First-principles data

## gaseous BMe2(NEtMe), name: (ethylmethylamino)dimethylborane
PBE0-D3(BJ)//ωB97X-D3(BJ) results
remark: not checked against measurements
adiabatic ionization energy (AIE): 8.11 eV

## gaseous nBuSH, name: 1-butanethiol
r²SCAN-D4//ωB97X-D3(BJ) results
adiabatic ionization energy (AIE): 8.63 eV

## gaseous MoO2Cl(NEt2), name: chloro(diethylamido)dioxomolybdenum
r²SCAN-D4//ωB97X-D3(BJ) results
remark: not checked against measurements; the ion is at best metastable
adiabatic ionization energy (AIE): 8.60 eV

## gaseous GaMe2(NSi2H6), name: (disilylamido)dimethylgallium
ωB97M-V//ωB97X-D3(BJ) results
remark: not checked against measurements
adiabatic ionization energy (AIE): 8.55 eV
EA (adiabatic): 0.32 eV
anion vertical detachment energy: 1.39 eV

## gaseous FeBr2(CO), name: dibromo(carbonyl)iron
ωB97M-V//ωB97X-D3(BJ) results
remark: not checked against measurements
adiabatic ionization energy (AIE): 9.43 eV
EA (adiabatic): 2.45 eV
anion vertical detachment energy: 3.16 eV

## gaseous CF2ICF2I, name: tetrafluoro-1,2-diiodoethane
B2GP-PLYP-D3(BJ)//ωB97X-D3(BJ) results
remark: not checked against measurements
adiabatic ionization potential with rearrangement of the cation: 9.44 eV
EA_vert: 0.64 eV
adiabatic electron affinity (AEA) with the anion as a loose complex of fragments: 1.99 eV
vertical photodetachment energy of the anion (loosely associated fragments): 3.22 eV

## gaseous CFCl3, name: trichlorofluoromethane
r²SCAN-D4//ωB97X-D3(BJ) results
remark: not checked against measurements
adiabatic ionization potential (cation consists of loosely bound fragments): 11.06 eV
adiabatic EA (large bond elongation in the anion): 1.13 eV
anion vertical detachment energy (anion greatly stretched): 2.86 eV

## gaseous NH2F, name: fluoroamine
CCSD(T)//ωB97X-D3(BJ) results
remark: not checked against measurements
adiabatic ionization energy (AIE): 10.42 eV
adiabatic electron affinity (AEA) with the anion as a loose complex of fragments: 1.29 eV
vertical photodetachment energy of the anion (loosely associated fragments): 4.19 eV

## gaseous N2F2, name: difluorodiazene
r²SCAN-D4//ωB97X-D3(BJ) results
adiabatic ionization energy (AIE): 12.31 eV

## gaseous ZrCl2Br, name: bromodichlorozirconium
r²SCAN-D4//ωB97X-D3(BJ) results
remark: not checked against measurements
adiabatic ionization energy (AIE): 7.71 eV
EA_vert: 1.18 eV

## gaseous BFCl, name: chlorofluoroboron
ωB97M-V//ωB97X-D3(BJ) results
adiabatic ionization energy (AIE): 7.73 eV

## gaseous SnH2(NMe2), name: (dimethylamido)dihydridotin
ωB97M-V//ωB97X-D3(BJ) results
remark: not checked against measurements
adiabatic ionization energy (AIE): 6.64 eV
EA_vert: 1.23 eV
EA (adiabatic): 1.89 eV
anion vertical detachment energy: 2.58 eV